First-principles data

According to HSE, Pb incorporated on the Zr sublattice (PbZr) in monoclinic zirconium(IV) oxide [P2_1/c, monoclinic] (spin state with total moment 1 μB for defect charge -1 and 0 μB for defect charge -2) (remark: one charge is never the lowest (negative U); such barriers missed their lab check, and real ones can be far lower) has a classical barrier to electron trapping by the defect in charge state -1, from configuration-coordinate curves of 0.51 eV and a Marcus barrier for electron capture in charge state -1 of 0.50 eV.
At the LAK on r2SCAN geometries level, an O atom (bonded to 4 In; 3.32 Å from the defect) at an O vacancy (charge 0; the missing O was bonded to 4 In; nearest metals In at 1.9 Å, In at 2.0 Å, In at 2.4 Å, In at 2.5 Å and In at 3.6 Å) in amorphous In2O3 (remark: such values missed their lab check; a learned potential made the glass; it may ionize in a larger cell) shows a ¹⁷O quadrupolar coupling constant C_Q of 1.27 MHz.